Calculated properties

amorphous SiO2 with 4.1 F per nm², etch step (*O)SiF3 + CF3(g) → *OCF3 + SiF3(g) (CF3• breaking the last Si-O back bond, from the O side; once the site has reacted with 2 HF), at a site where one Si atom starts bonded to F at 1.56, F at 1.57, F at 1.57, O at 1.60 Å, 1.45 nm² cell / HSE06-D3(BJ)//r2SCAN+rVV10 (remark: not checked against measurements; one patch of a glass that a learned potential made; one site of one small amorphous model; the surface is metastable, as it has a lower form) / reactant adsorption energy before reaction (negative means binding): -0.18 eV / ΔE_rxn (separated reactants → separated products): 1.43 eV
a-In–Ga–Zn–O with cation ratio In:Ga:Zn = 3:1:2, O atom (of a hydroxyl; neighbours Ga at 1.92 Å (which has 4 O), In at 2.24 Å (5 O), In at 2.27 Å (6 O); H at 1.041 Å; 1.04 Å from the defect) at interstitial H (charge -1; as a hydroxyl; nearest metals Ga at 2.3 Å, Zn at 2.5 Å, In at 2.6 Å, In at 2.8 Å and Zn at 2.8 Å) / LAK ΔSCF on r2SCAN geometries (remark: a learned potential made the glass; it may ionize in a larger cell; metals trap two of the electrons, and in HSE06 such forms are almost never as stable as charge +1; without the cell's charged background, about 0.2 eV higher per unit of positive charge) / O 1s core-level shift (CLS) from the mean O binding energy in the pristine film: 1.14 eV
HfZrO4 (space group Pc), W on Hf's site next to Y on Zr's site, polar orthorhombic phase, Hf and Zr in alternate (001) planes, charge -1, spin 1, about C1 symmetry, nucleus: Zr with 7 O at 2.04 to 2.25 Å, 3.44 Å from the atom with the most spin / DD-PBE0 on HSE06 geometries (remark: hardly checked against measurements for such a metal; the isotropic part is numerically unsure by about 3 MHz; the isotropic part lacks core polarization) / ⁹¹Zr isotropic hyperfine coupling constant: -6.85 MHz
cubic indium sesquioxide, Mg_In–V_In center, most stable configuration of each charge state / HSE06 hybrid DFT (remark: the supercell may bias an open shell's anisotropy; not checked against measurements) / minimum dE_f/dε over defect orientations for biaxial tensile strain in the (001) plane, q = -1, EF at the VBM: -28 meV/% / largest (most positive) strain derivative of the formation energy among defect orientations, (001) biaxial tension, charge state -1, Fermi level at the valence band maximum: 57 meV/% / minimum ∂E_form/∂ε over orientations, uniaxial tension along [110] with lateral relaxation, charge state -1, Fermi level at Ev: -42 meV/% / upper limit over orientations of the formation energy vs. tensile strain slope, uniaxial stress along [110], charge -1, Fermi energy at the valence band edge: 80 meV/%
ZrSiO4 (space group I41/amd), F on O's site next to P on Si's site, charge -1, spin 1/2, about C1 symmetry / HSE06 hybrid DFT (remark: this charge is never the stable one) / total spin-up minus spin-down population of the F atoms: 0.06 electrons / total spin-up minus spin-down population of the O atoms: 0.21 electrons / total spin-up minus spin-down population of the P atoms: 0.04 electrons / total spin-up minus spin-down population of the Si atoms: 0.02 electrons / total spin-up minus spin-down population of the Zr atoms: 0.67 electrons
reaction Ni(CH2CHCH2)2* + H* → Ni(CH2CHCH2)* + CH3CHCH2* on Ni/Si-terminated NiSi(111) precovered with 2.6 H per nm², lateral cell area: 1.16 nm² / harmonic transition-state theory on rev-vdW-DF2 (remark: this method missed its lab check on clean surfaces' barriers; the layer rearranges into a higher form than its reference, and a lower one may exist; may be too fast, as any rise to the separated fragments isn't counted) / log10 of the forward rate coefficient in s⁻¹ per surface site at 200 °C, for unit coverages of the reactants: 7.6 / log10 of the forward rate coefficient in s⁻¹ per surface site at 300 °C, for unit coverages of the reactants: 8.7 / log10 of the forward rate coefficient in s⁻¹ per surface site at 400 °C, for unit coverages of the reactants: 9.4
N vacancy near the amorphous Al2O3/amorphous Si3N4 interface, at a depth of 1.2 Å in amorphous Si3N4 from interface 2, 3-fold coordinated by Si / HISS (remark: one site in one model; a metastable level in HSE06; the defect moves or rebonds away from this site; the same calculation in HSE06 missed its lab check) / thermodynamic transition level ε(+1/0) relative to the valence band maximum of amorphous Si3N4: 3.00 eV / thermodynamic transition level ε(0/-1) relative to the valence band maximum of amorphous Si3N4: 2.67 eV
non-crystalline Ga-Zn oxide of metal composition Ga:Zn = 5:1, O atom (bonded to 3 Ga; 2.78 Å from the defect) at interstitial H (charge -1; as a hydroxyl; nearest metals Ga at 2.4 Å, Ga at 2.5 Å, Ga at 2.5 Å, Ga at 2.7 Å and Ga at 2.9 Å) / LAK on r2SCAN geometries (remark: such values missed their lab check; a learned potential made the glass; metals trap two of the electrons; includes a lasting rearrangement of the glass) / ¹⁷O quadrupole coupling C_Q (eQV_zz/h): 5.31 MHz
Ni migration along the hcp Ru (11-24)[1-100] symmetric tilt GB / RPBE (remark: the same calculation in r2SCAN missed its lab check) / ΔE_sub of Ni relative to the most stable Ni state there: 0.00 eV / excess energy of the Ni_Ru–V_Ru defect complex over the most favorable Ni state there: 1.27 eV / E(Ni interstitial or interstitialcy) − E(most stable Ni state there): 0.29 eV
pristine Ni(111), ordered monolayer of the phosphonic acid C2H7O3P (R-PO(OH)2 → RPO3H* + ½ H2, R = ethyl), 4.81 molecules/nm², 1 per cell / r2SCAN+rVV10 on rev-vdW-DF2 geometries (remark: not checked against measurements; uncertain by about 0.2 μB) / spin moment of the ferromagnetic slab after coating minus that before: 0.1 μB per molecule
otherwise hydrogen-terminated Si(001) 2x1 surface, reaction B(CH3)3(g) → B(CH3)2* + CH3* (dissociative adsorption) at neighbouring atoms of two dimers in one row (bare Si and bare Si), lateral cell area of 2.36 nm² / HSE06-D3(BJ)//r2SCAN+rVV10 (remark: not checked against measurements) / reactant adsorption energy (negative if bound): -0.57 eV / energy change on going from the separated reactants to the product: -2.39 eV
cubic gold (space group Fm-3m, No. 225), hafnium replacing gold at the 60-degree (1/2)⟨110⟩ dislocation, 1/2⟨110⟩(111) slip system, dislocation line along ⟨110⟩, one defect every 8.7 Å along the dislocation / DFT (PBEsol) / distance between Hf and its closest neighboring atom at the core: 2.82 angstrom / Löwdin atomic charge of Hf at the dislocation core: -0.13 e / core-centre distance of the minimum-energy site: 3.0 angstrom / excess Voronoi volume of the lowest-energy site, evaluated in the undecorated dislocation core: 3.0 %